Calculations on negative charge carriers (e⁻) in calcium cadmium germanide (CaCdGe) [P-62m, hexagonal] with r2SCAN + SOC (remark: The undoped crystal's own electrons and holes change the coefficient by 10 μV/K or more up to 10²⁰ per cm³ at 300 K, up to 10²⁰ at 600 K and up to 10²⁰ at 900 K, and the second set's often at heavier doping and lower temperature too. Those values hang on the overlap, and on giving electrons and holes the same relaxation time. r2SCAN can close a real gap. HSE06 gives these bands no gap) yield a Seebeck coefficient at 600 K (doping 1e+18 per cm³) of -66 μV/K, a Seebeck coefficient at 600 K (doping 1e+19 per cm³) of -69 μV/K, a Seebeck coefficient at 600 K (doping 1e+20 per cm³) of -99 μV/K and a Seebeck coefficient at 600 K (doping 1e+21 per cm³) of -84 μV/K. Calculations on iron ruthenium oxide (FeRuO4) [P2_1/c, monoclinic] with r2SCAN+U yield a mean on site force constant (Fe) of 199 N/m, a mean on site force constant (Ru) of 491 N/m and a mean on site force constant (O) of 218 N/m. With r2SCAN+rVV10, we obtain for barium magnesium arsenide (Ba2Mg2As3) [C2/m, monoclinic] (remark: without LO-TO splitting) a top optical phonon of 310 cm-1. With r2SCAN, we obtain for strontium scandium iridium oxide (SrScIrO6) [P312, trigonal] a mean phonon frequency of 339 cm-1, a Debye temperature of the mean phonon frequency of 650 K, a widest phonon gap of 52 cm-1, a zero point energy of 63.0 meV/atom and an isochoric specific heat at 298 K of 0.415 J/(g K). Calculations on AlSiO3 [P-31m, trigonal] with r2SCAN yield a mean on site force constant (Al) of 348 N/m, a mean on site force constant (Si) of 580 N/m and a mean on site force constant (O) of 324 N/m. With r2SCAN, we obtain for Zn2TeO5 [C2/c, monoclinic] (at 600 K) a frequency below which heat is carried (50%) of 66 cm-1 and a frequency below which heat is carried (90%) of 385 cm-1. Calculations on GeV2O6 [P-1] with r2SCAN+U yield an energy above hull of 61 meV/atom and a density of 4.83 g/cm³. With r2SCAN, we obtain for the O 1s core level of α-PbO2-type SnO2 (reference: IrO2, in space group 136) a binding energy from the valence band top of 528.16 eV, a binding energy shift of -1.84 eV, an initial state part of the shift of -3.49 eV and a screening part of the shift of 1.65 eV. Calculations on silver selenide (AgSe2) [Pnnm, orthorhombic] with r2SCAN yield a highest mode slope of 2.6 cm-1/GPa, a highest mode Gruneisen parameter of 0.51, a least Gruneisen parameter of modes from 50 cm-1 of 0.34 and a bulk modulus of 56 GPa. Calculations on BiSbS3 [C2/m, monoclinic] with r2SCAN+rVV10 (remark: without LO-TO splitting) yield a top optical phonon of 314 cm-1. Calculations on CeSiBO5 [P31] with r2SCAN+U and HSE06 yield a static permittivity of 10.7. Calculations on InPS4 [I-4, tetragonal] with r2SCAN yield a highest polar longitudinal frequency of 576 cm-1. With r2SCAN + SOC, we obtain for holes in GeP3 [R-3m, rhombohedral] (remark: The undoped crystal's own electrons and holes change the coefficient by 10 μV/K or more up to 10²¹ per cm³ at 300 K, up to 10²¹ at 600 K and up to 10²¹ at 900 K, and the second set's often at heavier doping and lower temperature too. Those values hang on the overlap, and on giving electrons and holes the same relaxation time. r2SCAN can close a real gap. HSE06 gives these bands no gap) a Seebeck coefficient at 600 K (doping 1e+18 per cm³) of 6 μV/K, a Seebeck coefficient at 600 K (doping 1e+19 per cm³) of 6 μV/K, a Seebeck coefficient at 600 K (doping 1e+20 per cm³) of 6 μV/K and a Seebeck coefficient at 600 K (doping 1e+21 per cm³) of 5 μV/K. Calculations on holes in AlN [F-43m] with r2SCAN + SOC yield a Seebeck coefficient at 900 K (doping 1e+18 per cm³) of 866 μV/K, a Seebeck coefficient at 900 K (doping 1e+19 per cm³) of 668 μV/K, a Seebeck coefficient at 900 K (doping 1e+20 per cm³) of 470 μV/K and a Seebeck coefficient at 900 K (doping 1e+21 per cm³) of 274 μV/K. With HSE06 + SOC, we obtain for holes in zinc vanadium oxide (Zn3V2O8) [Cmce, orthorhombic] a highest power factor over relaxation time (300 K) of 8.2 ×10¹⁰ W/(m K² s), a highest power factor over relaxation time (600 K) of 20 ×10¹⁰ W/(m K² s) and a highest power factor over relaxation time (900 K) of 28 ×10¹⁰ W/(m K² s). With r2SCAN, we obtain for yttrium cobalt silicide (Y3Co3Si7) [Amm2, orthorhombic] a superconducting temperature at other mu star (0.10) of 6.9 K and a superconducting temperature at other mu star (0.16) of 4.0 K. With r2SCAN + SOC, we obtain for HfP2 [Pnma] (remark: The undoped crystal's own electrons and holes change the coefficient by 10 μV/K or more up to 10²¹ per cm³ at 300 K, up to 10²¹ at 600 K and up to 10²¹ at 900 K, and the second set's often at heavier doping and lower temperature too. Those values, of which some even have their sign reversed, hang on the overlap, and on giving electrons and holes the same relaxation time. r2SCAN can close a real gap. HSE06 gives these bands no gap) a undoped carriers of each sign (300 K) of 4.4e+20 per cm³, a undoped carriers of each sign (600 K) of 4.9e+20 per cm³ and a undoped carriers of each sign (900 K) of 5.7e+20 per cm³. Calculations on zirconium gallium oxide (Zr3GaO) [Cmcm, orthorhombic] with r2SCAN yield a highest phonon frequency of 439 cm-1, a mean phonon frequency of 213 cm-1, a Debye temperature of the mean phonon frequency of 409 K, a widest phonon gap of 117 cm-1, a zero point energy of 39.7 meV/atom and an isochoric specific heat at 298 K of 0.314 J/(g K). With r2SCAN, we obtain for Zr9O2N4 [P-3c1] a resistivity rise at 300 K of 0.41 % per K, a resistivity at 77 K of 6.4 μΩ cm, a resistivity of 8nm wire along best of three axes at 300 K of 62 μΩ cm, a current weighted mean free path at 300 K of 3.9 nm, a Drude lifetime at 300 K of 10 fs and an electronic thermal conductivity by Wiedemann Franz at 300 K of 12 W/(m K). Calculations on marcasite-type CoSe2 with r2SCAN yield a rms displacement along one axis at 298 K (Co) of 0.071 Å and a rms displacement along one axis at 298 K (Se) of 0.072 Å. With HSE06, we obtain for CsRb2PdF5 [P4/mbm] an electronic permittivity of 2.28, a refractive index of 1.51, a birefringence of 0.019, a reflectance below the gap of 0.041 and an electronic polarisability of 13.1 Å³ per formula unit. Calculations on negative charge carriers (e⁻) in magnesium tin fluoride (MgSnF4) [P-1, triclinic] with r2SCAN + SOC yield a Seebeck coefficient at 300 K (doping 1e+18 per cm³) of -665 μV/K, a Seebeck coefficient at 300 K (doping 1e+19 per cm³) of -467 μV/K, a Seebeck coefficient at 300 K (doping 1e+20 per cm³) of -275 μV/K and a Seebeck coefficient at 300 K (doping 1e+21 per cm³) of -109 μV/K. With r2SCAN + SOC, we obtain for holes in Ti(SeO3)2 [P2_1/c, monoclinic] a Seebeck coefficient at 600 K (doping 1e+18 per cm³) of 834 μV/K, a Seebeck coefficient at 600 K (doping 1e+19 per cm³) of 635 μV/K, a Seebeck coefficient at 600 K (doping 1e+20 per cm³) of 437 μV/K and a Seebeck coefficient at 600 K (doping 1e+21 per cm³) of 241 μV/K. With HSE06 + SOC, we obtain for holes in CdI2-type HfS2 a highest power factor over relaxation time (300 K) of 11 ×10¹⁰ W/(m K² s), a highest power factor over relaxation time (600 K) of 29 ×10¹⁰ W/(m K² s) and a highest power factor over relaxation time (900 K) of 55 ×10¹⁰ W/(m K² s). Calculations on cadmium chromium oxide (CdCrO4) [Cmcm, orthorhombic] with r2SCAN yield an isochoric specific heat at 298 K of 0.484 J/(g K). With r2SCAN, we obtain for low-temperature Li3AsO4 a spontaneous polarisation of 91.9 μC/cm², a switching barrier upper bound of 128 meV/atom, a polar well depth upper bound of 128 meV/atom, an ideal switching field upper bound of 46.7 MV/cm and a non-polar reference's energy above the crystal of 128 meV/atom. With HSE06 + SOC, we obtain for electrons in Sr5Ta4O15 [P-3m1] a highest power factor over relaxation time (300 K) of 6.0 ×10¹⁰ W/(m K² s), a highest power factor over relaxation time (600 K) of 20 ×10¹⁰ W/(m K² s) and a highest power factor over relaxation time (900 K) of 35 ×10¹⁰ W/(m K² s). With HSE06 + SOC, we obtain for holes in Al2AsP [I-42d, tetragonal] a Seebeck coefficient at 300 K (doping 1e+18 per cm³) of 526 μV/K, a Seebeck coefficient at 300 K (doping 1e+19 per cm³) of 332 μV/K, a Seebeck coefficient at 300 K (doping 1e+20 per cm³) of 163 μV/K and a Seebeck coefficient at 300 K (doping 1e+21 per cm³) of 59 μV/K. With r2SCAN+U, we obtain for magnesium cobalt chromium oxide (MgCoCr4O8) [I-4m2, tetragonal] a mean phonon frequency (Mg) of 350 cm-1, a mean phonon frequency (Co) of 216 cm-1, a mean phonon frequency (Cr) of 324 cm-1 and a mean phonon frequency (O) of 491 cm-1. With HSE06 + SOC, we obtain for holes in RbLu(SO4)2 [P2/c, monoclinic] (remark: The holes are so heavy that they may hop rather than move in bands, which the calculation assumes) a Seebeck coefficient at 300 K (doping 1e+18 per cm³) of 783 μV/K, a Seebeck coefficient at 300 K (doping 1e+19 per cm³) of 584 μV/K, a Seebeck coefficient at 300 K (doping 1e+20 per cm³) of 386 μV/K and a Seebeck coefficient at 300 K (doping 1e+21 per cm³) of 193 μV/K. Calculations on 6H-Ba3FeRu2O9 with r2SCAN+U yield a rms displacement at 298 K (Ba, c) of 0.085 Å, a rms displacement at 298 K (Ba, perpendicular to c) of 0.077 Å, a rms displacement at 298 K (Fe, c) of 0.067 Å, a rms displacement at 298 K (Fe, perpendicular to c) of 0.068 Å, a rms displacement at 298 K (Ru, c) of 0.057 Å and a rms displacement at 298 K (Ru, perpendicular to c) of 0.057 Å. Calculations on iron molybdenum sulfide (FeMo3S4) [P-1, triclinic] (at 600 K) with r2SCAN yield a lattice thermal conductivity within one 100 nm grain (a) of 0.73 W/(m K), a lattice thermal conductivity within one 100 nm grain (b) of 0.86 W/(m K) and a lattice thermal conductivity within one 100 nm grain (c) of 0.81 W/(m K).